Computed values

Within MS-PBEl, the monoclinic Al2InSb3(1 0 0) surface [C2] (13.3 Å thick film) is found to have an electron affinity of 3.87 eV.